In2AlN3 (I4/mmm) | PBEsol | calculated band gap 0.88 eV
VCoGe2 (P4/nmm) | HISS | calculated band gap 0.00 eV
Ir1 Ru3 Zr2 (R-3m), ε_biax = -0.75% in the (0001) plane | PBEsol | calculated band gap 0.00 eV
La1 Mn1 N1 Si1 (P4/nmm), in the ferromagnetic phase | LDA | calculated band gap 0.00 eV
marcasite iridium pernitride | r2SCAN | calculated band gap 0.00 eV
Zr2TiS4Se2 (Cm) | HSE06+D3(BJ) | calculated band gap 1.06 eV
Cu1 Ga2 Mn1 Rh4 (P4/mmm) | PBEsol+DMFT | calculated band gap 0.00 eV
CoPt3 (Pm-3m), spins tetrahedral | AM05 | calculated band gap 0.00 eV
Rh2Pt4In7Sn (Pm) | HSE06 | calculated band gap 0.00 eV
Ni3 V1 (P63/mmc) | WC | calculated band gap 0.00 eV
Hf1 Mo8 (I4/mmm) | AM05 | calculated band gap 0.00 eV
Co2 Pd1 Se4 (P1), ordered variant in Cm | PBEsol+DMFT | calculated band gap 0.00 eV